Calculated properties

ThIr3B2 (P6/mmm)
functional: PBEsol
density: 16.79 g/cm³
Fermi-level density of states: 0.37 per eV per atom

rock-salt BaO (Fm-3m)
functional: r²SCAN, averaged at 300 K
average hole effective mass: 1.035 m0

orthorhombic Cl₃Rb (Pnma)
functional: G0W0 with spin-orbit coupling
calculated band-gap energy: 5.54 eV

orthorhombic Ba₂O₄Si
functional: HSE06
calculated band-gap energy: 6.42 eV